rutile TiO2 [P42/mnm, no. 136], at 7.5 GPa by DFT (LDA) -> enthalpy difference with respect to the P21/c structure 58.74 meV atom⁻¹